formula & symmetry & case & method & theoretical smallest direct gap [eV] \\
\hline
Ge$_2$O$_6$SnTi & Fm$\bar{3}$m & at 3 gigapascals & DFT (PBE) & 1.944 \\